Calculated properties

Calculations on the reaction HfCpCl3* + Si* → HfCpCl2* + SiCl* on Si-terminated HfSi(210) (axes b < c < a) with rev-vdW-DF2 (remark: this method puts whole depositions too far uphill) yield a ΔE_rxn (species adsorbed separately) of 0.15 eV.